{"compound": "beta-Si3N4", "space_group": "P63/m", "system": "interstitial Ta, charge +2, spin 3/2, about S6 symmetry, nucleus: N with 3 Si at 1.77 to 1.79 Å and 1 Ta at 2.37 Å, 2.37 Å from the atom with the most spin, mean of 6 alike", "method": "PBEsol on HSE06 geometries", "isotropic hyperfine parameter A_iso of ¹⁴N [MHz]": -0.31, "axial part b of the ¹⁴N hyperfine interaction (A∥ = a_iso + 2b) [MHz]": -0.20, "e²Qq/h (¹⁴N) [MHz]": -1.05, "Voronoi spin population of the atom [electrons]": 0.045}